* trigonal Cd3Zn3SSe5 [#156], Va_{Se}^{0} defect (site 3 of 5), 36-atom cell, chemical potentials of the pure elements: PBEsol formation enthalpy 2.20 eV
* AlBAs2 [R3m], (11-20) surface, 9.2 Å film: PBEsol E_surf 0.62 J/m^2
* trigonal ordered Cd0.125Zn0.875S0.75Te0.25 [#156], Zn_{i}^{0} defect, 48-atom cell, chemical potentials of the pure elements: r2SCAN formation enthalpy 2.50 eV
* Mn2Pd6Sn [P-1], Ti substituting for Mn, 1 in 8: PBEsol substitutional energy -1.48 eV
* monoclinic HfTa3SiGe [#5]: r2SCAN ρ_calc 13.47 g cm⁻³, mean nearest-neighbour (NN) spacing 2.645 Å, average distance d_avg from Si to the 10 nearest atoms 2.663 Å, average distance d_avg from Ge to the 10 nearest atoms 2.663 Å
* tetragonal RbCl2 (rubidium chloride) [#139]: SevenNet-l3i5+D3(BJ) (machine-learned potential) E_form -1.46 eV/atom
* cubic IrSbTe [#198], (001) slab, thickness t = 6.4 Å: vdW-DF-cx valence band maximum below the vacuum level 4.87 eV
* trigonal CoPdNi intermetallic [#156]: AM05 DOS within ~0.4 eV of E_F 1.219 states/eV per atom, spin polarisation in the vicinity of the Fermi level -60.65 %, maximum local spin moment 1.805 Bohr magnetons